Er(SeO₃)Cl (Pnma, no. 62) | HSE06 hybrid DFT (remark: 4f levels left out) | calculated least direct gap: 6.10 eV
Sc₂Zr₈O₁₉ (P4̄m2, no. 115) | GW (G0W0@r2SCAN) | calculated least direct gap: 4.84 eV | quasiparticle weight at valence top: 0.77 | quasiparticle weight at conduction bottom: 0.81 | calculated band gap with spin-orbit coupling: 4.73 eV | calculated least direct gap with spin-orbit coupling: 4.84 eV
BiCd₂PaO₆ (R3, no. 146) | HSE06 hybrid DFT | calculated least direct gap: 3.98 eV | calculated band gap with spin-orbit coupling: 3.41 eV | calculated least direct gap with spin-orbit coupling: 3.72 eV
MnNbVO6 (Pca21) | HSE06 hybrid DFT | calculated least direct gap: 2.26 eV
C17H20ClN (P21) | HSE06 hybrid DFT | calculated least direct gap: 4.78 eV | calculated band gap with spin-orbit coupling: 4.78 eV
CoTiWO₆ (P3̄1c, no. 163) | HSE06 hybrid DFT | calculated least direct gap: 3.60 eV | calculated band gap with spin-orbit coupling: 3.55 eV
K₂TlAlO₄ (I4̄, no. 82) | r2SCAN meta-GGA | calculated least direct gap: 2.55 eV | calculated band gap with spin-orbit coupling: 2.33 eV
Ti₂IBrCl₂ (Pmn2₁, no. 31) | HSE06 hybrid DFT | calculated least direct gap: 2.71 eV | calculated band gap with spin-orbit coupling: 2.57 eV
NaLiTi₃O₇ (Fmmm, no. 69) | HSE06 hybrid DFT | calculated least direct gap: 4.46 eV | calculated band gap with spin-orbit coupling: 4.30 eV
SrTiGe₂O₇ (C2, no. 5) | r2SCAN meta-GGA | calculated least direct gap: 3.48 eV
NaLi2Ba3H9 (P-3m1) | HSE06 hybrid DFT | calculated least direct gap: 3.64 eV | calculated band gap with spin-orbit coupling: 3.19 eV
manganese(III) chloride (P1̄, no. 2) | HSE06 hybrid DFT | calculated least direct gap: 2.20 eV
Ba₃SrO₄ (Pm3̄m, no. 221) | HSE06 hybrid DFT | calculated least direct gap: 3.46 eV | calculated band gap with spin-orbit coupling: 3.36 eV | calculated least direct gap with spin-orbit coupling: 3.36 eV
LiZrNiGa (F4̄3m, no. 216) | r2SCAN meta-GGA | calculated least direct gap: 1.33 eV
MnHf₄(PO₄)₆ (R3̄, no. 148) | HSE06 hybrid DFT | calculated least direct gap: 6.13 eV | calculated band gap with spin-orbit coupling: 6.05 eV
Rb2MgZnCl6 (R-3m) | r2SCAN+rVV10 | calculated least direct gap: 4.24 eV